MnPd2 [Immm] was studied in MACE-MPA-0 (machine-learned potential) (remark: not the ground state; without LO-TO splitting), where its highest-frequency Γ mode without LO–TO splitting equals 186 1/cm.
Ga$_{3}$B$_{2}$P$_{5}$ [R3m] was studied in optB86b-vdW, where its calculated band gap equals 0.64 eV.